the gas-phase dissociative electron attachment e⁻ + MoCl3(OMe) → MoCl2(OMe)⁻ + Cl | PBE0-D3(BJ)//ωB97X-D3(BJ) (remark: not checked against measurements) | thermochemical reaction threshold ΔE(0 K) 1.77 eV